ScTi3Sn7SbO16 [C2/m] by DFT (PBEsol) → cell volume per atom 15.3 Å³ per atom
Nb11VB23H [Cm] by r2SCAN meta-GGA → E_f -0.72 eV/atom
In2GaN3 [Pna21], (0 1 0)-oriented surface by r2SCAN meta-GGA → γ_surf 1.61 J/m²
anti-Ruddlesden-Popper Sr4Sb2O by r2SCAN meta-GGA → cell volume per atom 30.6 Å³ per atom
Li2Sn3O7 [P-1] by G0W0@r2SCAN (with r2SCAN's spin-orbit coupling added) → theoretical minimum direct band gap (G0W0+SOC) 4.83 eV, theoretical minimum direct gap minus fundamental gap from G0W0 with spin-orbit coupling 0.10 eV
BaLaPd2 [Pmmn] by r2SCAN meta-GGA → B_0 35 GPa
Ga3AlSbAs3 [P3m1], (10-10)-oriented surface by r2SCAN+rVV10 → γ_surf 0.69 J/m²
SrGa2Si2O8 [C2/c] by r2SCAN meta-GGA → shear modulus 28 GPa, Young's modulus 76 GPa